| Formula | Symmetry | Case | Method | Nuclear quadrupole coupling constant of ¹¹B [MHz] | Asymmetry parameter η | Spin-up minus spin-down electron count in the atom's Voronoi cell [electrons] | Atomic s spin population ρs (PAW sphere) [electrons] | PAW-sphere p spin population of the atom [electrons] |
|---|---|---|---|---|---|---|---|---|
| BN | F-43m, no. 216 | H interstitial neighboring a N monovacancy, charge +1, spin 1/2, about C3v symmetry, nucleus: B with 4 N at 1.56 Å, 3.12 Å from the atom with the most spin, mean of 3 alike | HSE06 | 0.20 | 0.62 | 0.005 | 0.001 | 0.002 |